DFT results

Crystal  Symmetry  Functional  Remark  Formation energy [eV/atom]
barium tin lead oxide (Ba$_{2}$SnPbO$_{6}$)  Fm-3m, No. 225  r2SCAN  -  -2.18
Ca$_{6}$MgCd$_{3}$InGa  I4mm, No. 107  r2SCAN+D3(BJ)  -  -0.38
Sr$_{2}$CuAgAl$_{4}$Si$_{2}$  C2, No. 5  SG4  -  -0.32
Ca-Pt-Cu compound CaPt$_{3}$Cu$_{2}$  P6/mmm, No. 191  r2SCAN  -  -0.56
Cd$_{2}$Pb$_{2}$P$_{3}$Sb  C2, No. 5  r2SCAN+rVV10  -  0.06
calcium gold antimonide (Ca$_{2}$AuSb)  Fm-3m, No. 225  r2SCAN  -  -1.02
RbNaAuAs  Ama2  PET-OMAD-S (machine-learned potential)  -  -0.40
yttrium scandium indium nitride (YScIn$_{2}$N$_{4}$)  I4/mmm, No. 139  HSE06  -  -0.79
yttrium tungsten fluoride (YWF$_{6}$)  Fm-3m, No. 225  r2SCAN  -  -3.04
tin zinc telluride (SnZn$_{3}$Te$_{4}$)  P-43m, No. 215  r2SCAN  -  -0.32
Zr-Ta-Al compound Zr$_{2}$Ta$_{3}$Al  Cmmm, No. 65  PET-MAD-S 1.6 (machine-learned potential)  -  -0.05
KSnH  Ama2  r2SCAN  -  -0.25
Sr2LaNbO6  C2/m  MACE-MPA-0+D3(BJ) (machine-learned potential)  -  -3.22
WTi2MoC4  R3m  MACE-MPA-0 (machine-learned potential)  -  -0.41
W$_{4}$SeS$_{3}$Te$_{4}$  Cm, No. 8  SCAN  doubtful: it includes the strain energy of another functional's geometry  -0.37
GaAl$_{3}$P$_{3}$Sb  Amm2, No. 38  HSE06  -  -0.52